cubic zirconium silicide (Zr₃Si) (Pm3̄m, No. 221) | revPBE | formation energy from the elements -0.35 eV/atom [experiment: Zr3Si (P42/n): formation enthalpy = -52 kcal/mol, or -0.564 eV/atom (single crystal, 298.15 K)]
hexagonal niobium titanium nitride (NbTiN₂) (P6̄m2, No. 187) | GGA-PBE (remark: doubtful: it includes the strain energy of another functional's geometry) | formation energy from the elements -1.42 eV/atom
Ba2PI (R-3m) | WC (remark: doubtful: it includes the strain energy of another functional's geometry) | formation energy from the elements -1.53 eV/atom
vacancy-ordered double perovskite Cl₆Rb₂Sn | MACE-MPA-0 (machine-learned potential) | formation energy from the elements -1.62 eV/atom [experiment: formation enthalpy = -1529 kJ/mol (single crystal, 298 K)]
rhombohedral aluminum zirconium carbide (AlZrC₂) (R3̄m, No. 166) | r²SCAN | formation energy from the elements -0.18 eV/atom
Nb3WAl2C2 (P3m1) | GGA-PBE | formation energy from the elements -0.46 eV/atom
cubic AgCuAl intermetallic (F4̄3m, No. 216) | SevenNet-0 (machine-learned potential) | formation energy from the elements 0.05 eV/atom
B3 AlAs | r²SCAN | formation energy from the elements -0.64 eV/atom [experiment: formation enthalpy = -27.8 kcal/mol (298 K)]